DFT results

We ran RPBE on a (100)-oriented film of TaAsP (~12 Å thick, indexed on the ordered crystal's axes, outermost As replaced by Si) and found that its WF is 4.52 eV.
We ran PBEsol on the GeSiCSn(11-20) surface [R3m] (thickness t = 9.4 Å) and found that its WF is 4.48 eV.
When the Al2Ga2Sr(010) surface [C2/m] (thickness t = 4.4 Å) is calculated with PBEsol, the WF is 3.84 eV.
When a (110)-oriented film of Al2NiCo (about 8 Å thick, with indium in place of the outermost aluminum) is calculated with PBEsol, the WF is 4.28 eV.